Calculated properties

WC-type CMo | AM05 | density of states N(E) averaged over approximately E_F ± 0.2 eV: 0.207 states/eV per atom | ⟨v_F⟩: 5.838 10⁵ m/s
AuCdSr₂ in Amm2, in the Sr₂MgAu lattice | LDA+SOC | density of states N(E) averaged over approximately E_F ± 0.2 eV: 0.636 states/eV per atom | ⟨v_F⟩: 4.186 10⁵ m/s
B₂Nb₃ in P4/mbm, in the V₃B₂ lattice | PBEsol | density of states N(E) averaged over approximately E_F ± 0.2 eV: 0.232 states/eV per atom
AlBaMg in I4/mmm, -1% [110] uniaxial strain | PBEsol | density of states N(E) averaged over approximately E_F ± 0.2 eV: 0.701 states/eV per atom | elastic strain energy: 0.397 meV per atom | applied uniaxial stress (σ > 0 for tension): -0.432 GPa